Computed values

[r2SCAN+rVV10] free-standing α-Al₂O₃(01-12) slab (corundum, R-3c) with 8 cation layers, Miller indices for a 4.8 × 4.8 × 13.0 Å cell, 2×2 supercell, unpassivated, 2 Mg_Al + 1 V_O per 97 Å² cell, dopants in the surface cation layer (remark: this method missed its lab check): ΔE_seg from the slab center, negative if favorable = -1.309 eV per Mg